Q: What does DFT (r2SCAN) give for Cs2Sb2B2O7 (P-3m1)?
A: The nearest neighbours (B–O) is 1.44 Å, the nearest neighbours (Sb–O) is 1.96 Å and the nearest neighbours (Cs–O) is 2.99 Å.

Task: estimate the DFT (r2SCAN) result for monoclinic Mo2 Pd3 Pt2 (C2/m, monoclinic).
Answer: nearest neighbours (Mo–Mo) 2.68 Å, nearest neighbours (Pd–Pt) 2.71 Å and nearest neighbours (Pd–Pd) 2.75 Å

Q: What does DFT (r2SCAN) give for ScNiRh2 (P4/mmm)?
A: The nearest neighbours (Ni–Rh) is 2.68 Å and the nearest neighbours (Sc–Rh) is 2.68 Å.

Q: What does r²SCAN+rVV10 give for Pd2Se3 (Cmcm)?
A: The nearest neighbours (Se–Se) is 2.37 Å and the nearest neighbours (Pd–Se) is 2.44 Å.

Q: What does r²SCAN+rVV10 give for orthorhombic Au1 Ce1 Rb1 Te3 (Cmcm, orthorhombic)?
A: The nearest neighbours (Au–Te) is 2.74 Å, the nearest neighbours (Ce–Te) is 3.07 Å and the nearest neighbours (Rb–Te) is 3.64 Å.

Q: What does r²SCAN+rVV10 give for C16H20CuN14 (P-1)?
A: The nearest neighbours (N–H) is 1.02 Å, the nearest neighbours (C–H) is 1.09 Å, the nearest neighbours (C–N) is 1.17 Å and the nearest neighbours (Cu–N) is 1.97 Å.

Task: estimate the r²SCAN+rVV10 result for monoclinic Cd2 Cs2 S3 (C2/m, monoclinic).
Answer: nearest neighbours (Cd–S) 2.46 Å and nearest neighbours (Cs–S) 3.37 Å

Q: What does DFT (r2SCAN) give for monoclinic Ge2 Li1 O6 Y1 (C2/c, monoclinic)?
A: The nearest neighbours (Ge–O) is 1.72 Å, the nearest neighbours (Li–O) is 1.96 Å and the nearest neighbours (Y–O) is 2.19 Å.

Q: What does DFT (r2SCAN) give for tetragonal C1 Co1 Fe2 Mg1 (P4/mmm, tetragonal)?
A: The nearest neighbours (Fe–C) is 1.93 Å, the nearest neighbours (Co–C) is 1.94 Å and the nearest neighbours (Mg–Co) is 2.73 Å.

Q: What does DFT (r2SCAN) give for TiFePd14 (P4/mmm)?
A: The nearest neighbours (Ti–Pd) is 2.70 Å, the nearest neighbours (Fe–Pd) is 2.71 Å and the nearest neighbours (Pd–Pd) is 2.71 Å.

Q: What does r²SCAN+U give for monoclinic Cu1 La2 O6 Ti1 (P2_1/c, monoclinic)?
A: The nearest neighbours (Ti–O) is 1.94 Å, the nearest neighbours (Cu–O) is 1.95 Å and the nearest neighbours (La–O) is 2.41 Å.

Q: What does r²SCAN+rVV10 give for orthorhombic Cl3 I2 Np1 (Imm2, orthorhombic)?
A: The nearest neighbours (Np–Cl) is 2.47 Å and the nearest neighbours (Np–I) is 2.87 Å.

Task: estimate the r²SCAN+rVV10 result for orthorhombic Ce2 Cu1 Fr1 Se4 (Cmcm, orthorhombic).
Answer: nearest neighbours (Cu–Se) 2.46 Å, nearest neighbours (Ce–Se) 2.90 Å and nearest neighbours (Fr–Se) 3.55 Å

Q: What does r²SCAN+U give for trigonal Mo1 Ni1 Np1 O6 (P-31c, trigonal)?
A: The nearest neighbours (Mo–O) is 2.03 Å, the nearest neighbours (Ni–O) is 2.06 Å and the nearest neighbours (Np–O) is 2.08 Å.

Task: estimate the DFT (r2SCAN) result for Ni2CoS3 (P3m1).
Answer: nearest neighbours (Ni–S) 2.17 Å and nearest neighbours (Co–S) 2.19 Å

Q: What does DFT (r2SCAN) give for Cs4NaU3O12 (Im-3m)?
A: The nearest neighbours (U–O) is 1.88 Å, the nearest neighbours (Na–O) is 2.57 Å and the nearest neighbours (Cs–O) is 3.15 Å.